DFT results

trigonal Ni1 Se1 Te1(11-20) surface (P3m1, #156), film 5.6 angstroms in thickness / PBEsol / mean nearest-neighbour (NN) spacing: 2.358 Å / height difference between the highest and lowest nuclei in the film: 3.754 Å / minimum interatomic distance: 2.293 Å
B2 ScRh (Pm-3m), (110) surface, 11.3 Å film / r²SCAN / mean nearest-neighbour (NN) spacing: 2.724 Å / height difference between the highest and lowest nuclei in the film: 9.123 Å / minimum interatomic distance: 2.639 Å
alpha-quartz silica(10-10) surface (P3121, #152), film 10.0 angstroms in thickness / PBEsol / mean nearest-neighbour (NN) spacing: 1.610 Å / height difference between the highest and lowest nuclei in the film: 8.817 Å / minimum interatomic distance: 1.532 Å
MnAu4 (I4/m), (110) surface, 4.6 Å film / PBEsol / mean nearest-neighbour (NN) spacing: 2.685 Å / height difference between the highest and lowest nuclei in the film: 3.224 Å / minimum interatomic distance: 2.655 Å
Janus SnSSe (P3m1), sheet, 2 layers / r2SCAN+D3(BJ) / mean nearest-neighbour (NN) spacing: 2.627 Å / thickness d from the bottommost to the topmost atom: 9.139 Å / average interlayer spacing: 6.099 Å
Al1 Ga1 N2, thin (11-20)-oriented layer, approx. thickness 8 Å, Sc instead of the outermost Al / PBEsol / mean nearest-neighbour (NN) spacing: 1.900 Å / thickness d from the bottommost to the topmost atom: 6.696 Å / nearest-neighbor distance between a substituted site and the rest of the film: 2.015 Å
rhombohedral Al3 As1 Ga2 P4(11-20) surface (R3m, #160), film 5.9 angstroms in thickness / PBE / mean nearest-neighbour (NN) spacing: 2.369 Å / height difference between the highest and lowest nuclei in the film: 4.604 Å / minimum interatomic distance: 2.330 Å
orthorhombic Ir1 O5 W1(010) surface (Amm2, #38), film 3.9 angstroms in thickness / PBEsol / mean nearest-neighbour (NN) spacing: 1.867 Å / height difference between the highest and lowest nuclei in the film: 3.328 Å / minimum interatomic distance: 1.809 Å
orthorhombic Ga2 Zr1(010) surface (Cmmm, #65), film 19.5 angstroms in thickness / PBE / mean nearest-neighbour (NN) spacing: 2.799 Å / height difference between the highest and lowest nuclei in the film: 17.51 Å / minimum interatomic distance: 2.758 Å
monoclinic Mo1 Nb1 S4 (Cm, #8), two-dimensional (2D) nanosheet, number of layers: 1 / PBE+D3(BJ) / mean nearest-neighbour (NN) spacing: 2.422 Å / thickness d from the bottommost to the topmost atom: 3.140 Å / a: 3.243 Å / unit cell dimension b: 5.623 Å
monoclinic Ge2 Si2 Ta1 W1(100) surface (C2/m, #12), film 8.2 angstroms in thickness / PBE / mean nearest-neighbour (NN) spacing: 2.613 Å / height difference between the highest and lowest nuclei in the film: 6.947 Å / minimum interatomic distance: 2.533 Å
rhombohedral Ge1 Mg4 Si1(11-20) surface (R-3m, #166), film 4.5 angstroms in thickness / PBEsol / mean nearest-neighbour (NN) spacing: 2.683 Å / height difference between the highest and lowest nuclei in the film: 2.276 Å / minimum interatomic distance: 2.678 Å